Calculated properties

HSE06 ΔSCF on r2SCAN geometries run on In-Ga-Zn oxide (amorphous, 3:1:2 metal atomic ratio), In atom (neighbours O at 2.10, 2.20, 2.23, 2.24 and 2.25 Å; H at 1.96 Å; nearest metal Zn at 3.08 Å; 1.96 Å from the defect) at an O vacancy holding one H (charge -1; as H on metal; the missing O was bonded to 3 In; nearest metals In at 1.5 Å, In at 2.2 Å, Ga at 2.5 Å, In at 2.7 Å and In at 3.5 Å) (remark: not checked against measurements; a learned potential made the glass; it may ionize in a larger cell; metals trap two of the electrons, and in HSE06 such forms are almost never as stable as charge +1; includes a lasting rearrangement of the glass; without the cell's charged background, about 0.2 eV higher per unit of positive charge) finished: core-level In 3d binding-energy shift (relative to its element's mean in the defect-free film) = -0.11 eV
LAK ΔSCF on r2SCAN geometries run on InGaZnO4 (amorphous, quench rate = 3 K/ps), In atom (with a share of the trapped electrons; neighbours O at 2.13, 2.14, 2.16, 2.32 and 2.38 Å; nearest metal In at 2.95 Å; 2.51 Å from the defect) at interstitial H (charge -1; as a hydroxyl; nearest metals In at 2.5 Å, Zn at 2.6 Å, In at 2.6 Å, Ga at 2.8 Å and Zn at 2.8 Å) (remark: not checked against measurements; a learned potential made the glass; it may ionize in a larger cell; metals trap two of the electrons, and in HSE06 such forms are almost never as stable as charge +1; without the cell's charged background, about 0.2 eV higher per unit of positive charge) finished: core-level In 3d binding-energy shift (relative to its element's mean in the defect-free film) = -0.32 eV